Computed values

At the level of a mean-field microkinetic model on rev-vdW-DF2 (worse than guessing on published processes), thermal ALD of Ni on Ni(111) from Ni(Me-amd)2, then O2 (doses: 10 Pa for 2 s then 100 Pa for 10 s, with 5 s purges, Me-amd: N,N'-dimethylacetamidinate) (remark: this model missed its lab check; the growth of metal is probably false, as such processes give oxides; may miss an oxide, with no Hubbard U; the model has no sink for the precursor's carbon, so any that stays limits growth; saturation is unsure, as dense layers rebuild the surface; rests on which adsorbates are assumed to crowd each other; the precursor may go on decomposing, so the real window may end far lower; the film may be impure) shows a lowest deposition temperature within the ALD window, scanned from 50 to 400 °C of 150 °C.